DFT results

compound & space group & case & method & remark & result \\
\hline
4H-SiC & P63mc & Cl on C's site next to vanadium (V, which isn't a vacancy) on Si's site, 4H polytype, charge +2, spin 1, on the quasi-cubic site of C and the quasi-cubic site of Si, about C3v symmetry, nucleus: C with 4 Si at 1.87 to 1.89 Å, 4.02 Å from the atom with the most spin, mean of 6 alike & r2SCAN on HSE06 geometries & in a test radical the isotropic part was over 25% off the all-electron value & isotropic ¹³C hyperfine coupling a 4.00 MHz; axial ¹³C hyperfine coupling b (A∥ = a + 2b) 0.55 MHz \\
bare Cu(111) & - & surface Cu atom (bonded to 8 Cu, and to Al of the adsorbate; level with the adsorbate-free surface's top heavy atom; one of 3 alike) beside the adsorbed product of the step AlMe* → Al* + Me* (earlier: AlMe3 monomer dissociates at its bond to Me, then the fragment gives Me to the face), coverage 1.14 per nm² & r2SCAN+rVV10 & the product may have lower forms & shortest bond length Cu-Cu 2.47 Å; longest bond length Cu-Cu 2.54 Å; bond length Cu-Al (to the adsorbate) 2.53 Å \\